DFT results

Q: What does RPBE//rev-vdW-DF2 give for Al(N(CH3)3) adsorbed on Mo(110) (remark: the same calculation in rev-vdW-DF2 missed its lab check)?
A: The formation energy relative to Al(s), CH4(g), NH3(g) and H2(g) is 1.94 eV.

Task: estimate the optB88-vdW//rev-vdW-DF2 result for cyclo[CH(O)CHCHCHCH](ads) on Ru(0001) (remark: the same calculation in rev-vdW-DF2 missed its lab check).
Answer: E_form (ref. H2O(g), CH4(g), H2(g)) 4.48 eV

Q: What does DD-PBE0 give for an interstitial O2 molecule in amorphous InGaZnO4 (cooled at 270 K/ps) (at a site beside a void where it rests at charge 0 as a triplet O2 molecule, with O bonded to In at 2.60 Å, and O bonded to Zn at 2.37 Å, Fermi level at the conduction band minimum, against O2 gas) (remark: a learned potential made the glass; not checked against measurements, and a related check on crystals missed; without dispersion; one site in one model)?
A: The energy required to form the defect in charge state 0 is 1.41 eV, the energy required to form the defect in charge state -1 is -0.07 eV and the energy required to form the defect in charge state -2 is -1.07 eV.

Task: estimate the rev-vdW-DF2 result for CHC(O)O adsorbed on Rh(111) (remark: this method missed its lab check).
Answer: E_form (ref. CH4(g), H2O(g), H2(g)) 3.09 eV

Task: estimate the rev-vdW-DF2 result for adsorbed CCHCC(C)O on Ir(211) (remark: this method missed its lab check).
Answer: E_form (ref. CH4(g), H2O(g), H2(g)) 6.17 eV